## B1 Hf3 N1 (001) (space group P2₁/m, No. 11)
r2SCAN meta-GGA results
E_vac − E_F: 3.8 eV

## In2 Pt3 (10-13) (space group P6₃/mmc, No. 194)
r2SCAN meta-GGA results
E_vac − E_F: 4.8 eV

## Be1 Ge3 Ni5 (11-22) (space group P6₃/mcm, No. 193), treated as non-magnetic
r2SCAN meta-GGA results
E_vac − E_F: 4.8 eV

## Hf2 Os10 Sc5 Ta3 (100) (space group Immm, No. 71)
r2SCAN meta-GGA results
E_vac − E_F: 4.5 eV

## Zr2CoRu (space group Fm-3m), (111) surface
r2SCAN meta-GGA results
E_vac − E_F: 3.4 eV

## Heusler Rh2MnSn (space group Fm-3m), (111) surface
r2SCAN meta-GGA results
E_vac − E_F: 4.0 eV

## B1 Ru2 (10-10) (space group P6₃/mmc, No. 194)
r2SCAN meta-GGA results
E_vac − E_F: 4.8 eV

## C40 VSi₂ (11-20)
r2SCAN meta-GGA results
E_vac − E_F: 4.3 eV
experimental value: VSi2 (P6222): work function = 3.2 eV (298 K)

## Re3 Ta1 Zr2 (02-21) (space group R-3m, No. 166)
r2SCAN meta-GGA results
E_vac − E_F: 3.9 eV

## SrPt3O6 (space group C2/m), (10-1) surface
r2SCAN meta-GGA results
E_vac − E_F: 5.4 eV

## Pt4 Si3 Sn1 (100) (space group P2₁, No. 4)
r2SCAN meta-GGA results
E_vac − E_F: 4.6 eV

## Ba2 Ga1 O3 Sc1 Sn1 (102) (space group P4/nmm, No. 129)
r2SCAN meta-GGA results
E_vac − E_F: 2.2 eV

## As4 Au2 Tb1 Y3 (11-20) (space group P6₃/mmc, No. 194)
r2SCAN meta-GGA results
E_vac − E_F: 3.9 eV

## Zr3Re2Si3C (space group P63/mcm), (11-20) surface
r2SCAN meta-GGA results
E_vac − E_F: 4.3 eV

## Pa1 Ta1 (102) (space group P4/nmm, No. 129)
r2SCAN meta-GGA results
E_vac − E_F: 3.9 eV

## Ag2 Y5 (11-1) (space group C2/c, No. 15)
r2SCAN meta-GGA results
E_vac − E_F: 3.0 eV

## Cd2 Os2 Ti3 (001) (space group I4/mmm, No. 139)
r2SCAN meta-GGA results
E_vac − E_F: 3.5 eV

## SrLaCu4 (space group P6/mmm), (11-24) surface
r2SCAN meta-GGA results
E_vac − E_F: 2.9 eV

## Cs2 O10 Ti5 (001) (space group Cmcm, No. 63)
r2SCAN meta-GGA results
E_vac − E_F: 1.3 eV

## Pt8Cu (space group I4/mmm), (211) surface
r2SCAN meta-GGA results
E_vac − E_F: 5.2 eV

## Li4YbMg4 (space group I4/mmm), (210) surface
r2SCAN meta-GGA results
E_vac − E_F: 3.0 eV

## Ir1 Zr1 (210) (space group Pnma, No. 62)
DFT (PBEsol) results
E_vac − E_F: 4.2 eV

## La5RhSn4 (space group Cmcm), (010) surface
r2SCAN meta-GGA results
E_vac − E_F: 2.5 eV

## As1 Rh1 Zr1 (112) (space group Pnma, No. 62)
r2SCAN meta-GGA results
E_vac − E_F: 4.2 eV

## TiAl2Ge (space group I-4m2), (110) surface
DFT-LDA results
E_vac − E_F: 4.2 eV

## C5 F1 Ti6 (0001) (space group P-3m1, No. 164)
r2SCAN meta-GGA results
E_vac − E_F: 4.1 eV

## Co1 Cu2 La2 (131) (space group Cmcm, No. 63), treated as non-magnetic
DFT (PBEsol) results
E_vac − E_F: 2.9 eV

## C5 Hf2 O4 Zr6 (311) (space group C2/m, No. 12)
r2SCAN meta-GGA results
E_vac − E_F: 2.7 eV

## CsCl-type RhIn (211)
DFT (PBEsol) results
E_vac − E_F: 4.5 eV

## Sc4 Si1 Te3 (10-1) (space group P2/c, No. 13)
r2SCAN meta-GGA results
E_vac − E_F: 3.5 eV

## Cd2 La1 Pt1 (001) (space group Cmcm, No. 63)
r2SCAN+rVV10 results
E_vac − E_F: 3.7 eV

## Be1 Si1 Ti1 (11-28) (space group P6₃/mmc, No. 194)
r2SCAN meta-GGA results
E_vac − E_F: 4.5 eV